DFT results

monoclinic hafnium(IV) oxide, pair made of the Li interstitial and Sr substituting for Hf, charge 0, spin 1/2, about C1 symmetry, nucleus: Sr with 7 O at 2.27 to 2.52 Å, part of the defect, 4.43 Å from the atom with the most spin by HSE (remark: this charge is never the stable one) → f-projected spin magnetization within the atom's PAW sphere 0.001 electrons